Computed values

At the r2SCAN level, a sodium interstitial in cubic diamond (carbon) (remark: this charge state isn't settled) shows a nearest-neighbour Na–C distance, charge state -1 of 1.73 Å.